Simulation summary

Compound; Symmetry; System; Functional; Remark; Result
CH3C(CH3)N* dissociation to CH3C(CH2)N* + H* at the (111) surface of molybdenum; -; -; r2SCAN+rVV10//rev-vdW-DF2; the same calculation in rev-vdW-DF2 missed its lab check; activation barrier from the adsorbed reactant 0.47 eV
Fe_3 cluster supported on a MoS2 monolayer; -; lowest-energy isomer identified, without surface reaction; PBEsol; "the same calculation in r2SCAN+rVV10 missed its lab check; rests on an intact structure that is metastable against reacting with the surface; a cluster changed between flat and heaped in this method"; "binding energy per atom against isolated adatoms (positive if bound) 0.45 eV; energy to detach one atom as an isolated adatom 0.72 eV; energy per atom relative to the bulk metal 2.33 eV; binding energy per atom against free atoms (positive if bound) 3.33 eV"
monoclinic InGaZnO4; P2/m; Al_Ga-F_i, Ga and Zn ordered in rows, charge 0, spin 1/2, about C1 symmetry, nucleus: In with 6 O at 2.14 to 2.25 Å, 4.94 Å from the atom with the most spin; HSE06; the isotropic part lacks core polarization; "isotropic ¹¹⁵In hyperfine coupling a -6.19 MHz; axial ¹¹⁵In hyperfine coupling b (A∥ = a + 2b) 0.24 MHz"
the reaction SiF3I* → SiF2I* + F* on Co/Si-terminated CoSi(100); -; -; harmonic transition-state theory on RPBE//rev-vdW-DF2; "the path may rise further; only an estimate, as no saddle converged"; "log10 of the forward rate constant in s⁻¹ (200 °C) 1.3; log10 of the forward rate constant in s⁻¹ (300 °C) 3.2; log10 of the forward rate constant in s⁻¹ (400 °C) 4.6; log10 of the backward rate constant in s⁻¹ (300 °C, per site at unit coverages) -3.4; log10 of the reaction probability per collision from the gas (300 °C) -13.1"
Si(100)-(2×1) with coadsorbed OH and H (one pair per dimer, all OH along one edge of the dimer row); -; "band of the symmetric C-H stretch of CH2 bonded to C and N (the lower in wavenumber of 2 such; one mode per cell) at the reacting site after the step O-H* + Hf(NEtMe)4 → O-Hf(NEtMe)3* + HNEtMe, 1.2 nm² supercell"; PBEsol; "not checked against measurements; the product may have lower forms"; infrared intensity (per cell, field normal to the surface) 9.2 km/mol
Al(CH3)Cl2 on Al/Ni-terminated NiAl(110); -; -; rev-vdW-DF2; -; "shortest bond from adsorbate Al to surface Ni 2.37 Å; shortest bond from adsorbate Al to surface Al 3.13 Å; shortest bond from adsorbate Cl to surface Al 2.45 Å; Al-C bond length within the adsorbate 1.95 Å; C-H bond length within the adsorbate 1.10 Å; Al-Cl bond length within the adsorbate 2.31 Å"
Y-substituted wurtzite Al0.67Sc0.33N (16.7% cation-site substitution); -; (0001) thin film under +1% biaxial strain, one quasirandom Al24Sc16Y8N48 supercell; r2SCAN+rVV10; -; "effective coordination number of N 3.6; mean bond length of N 2.003 Å"
HfSiO4; I41/amd; N on O's site, charge 0, spin 1/2, about Cs symmetry, nucleus: O with 1 Si at 1.63 Å and 2 Hf at 2.11 to 2.28 Å, 2.82 Å from the atom with the most spin, mean of 2 alike; HSE06; the sign means little, as η is near 1; "quadrupole coupling eQVzz/h of ¹⁷O 2.75 MHz; field-gradient asymmetry η 0.99"
indium gallium oxide (amorphous, 2 In per 1 Ga); -; "In atom (neighbours O at 2.07, 2.08, 2.14, 2.28 and 2.29 Å; nearest metal In at 3.04 Å; 2.19 Å from the defect) at an O vacancy (charge +1; the missing O was bonded to 4 In; nearest metals In at 2.1 Å, In at 2.2 Å, In at 2.4 Å, In at 2.5 Å and Ga at 3.4 Å)"; LAK on r2SCAN geometries; "not checked against measurements; a learned potential made the glass; it may ionize in a larger cell; the isotropic part lacks core polarization; this form is never the stable one in HSE06"; "isotropic ¹¹⁵In hyperfine coupling 640 MHz; principal ¹¹⁵In hyperfine value (smallest in size) 617 MHz; principal ¹¹⁵In hyperfine value (middle in size) 618 MHz; principal ¹¹⁵In hyperfine value (largest in size) 686 MHz"
one Sn atom on a free-standing trigonal-prismatic (1H) WS2 monolayer missing two adjacent S atoms from its upper face; -; -; rev-vdW-DF2 on r2SCAN+rVV10 geometries; the same calculation in r2SCAN+rVV10 missed its lab check; "binding energy (at its deepest site, against the free atom, positive if bound) 3.03 eV; energy relative to the free atom (at the transition state for passing through) 2.57 eV; energy relative to an adatom on the pristine sheet (at its deepest site) -2.00 eV; energy relative to an adatom on the pristine sheet (at the transition state for passing through) 3.60 eV"
pristine α-Al2O3(0001); -; "C atom (in C8H24N4Ta; bonded to 3 H and N; one of 8 alike) of reacted Ta(NMe2)5 (split into C8H24N4Ta (on Al and O) and C2H6N (on Al)), 0.73 nm⁻² coverage"; PBEsol ΔSCF on r2SCAN+rVV10 geometries; "not checked against measurements; other products may be lower"; core-level C 1s binding-energy shift (relative to C bonded to 3 H and N in gaseous Ta(NMe2)5) 0.30 eV
a-SiO2 with an OH site density of 4.1 sites/nm²; -; 1-hexyne adsorbed, in-plane cell area 1.45 nm², pressure of the gas 10 Pa; transition-state theory on rev-vdW-DF2//r2SCAN+rVV10; "not checked against measurements; one patch of a glass that a learned potential made; the slab has a lower form"; log10 of the equilibrium fractional coverage by the intact molecule, ignoring reactions (250 °C) -5.4